DFT results

* monolayer MoS2 + 2.9 O/nm² adsorbed, in-plane supercell area: 1.40 nm2: HSE06//r2SCAN+rVV10 (remark: this coverage is unstable against its neighbours, or a lower structure was missed) Ev of the slab relative to E_vac -7.41 eV, LUMO energy of the slab with respect to the vacuum level -5.40 eV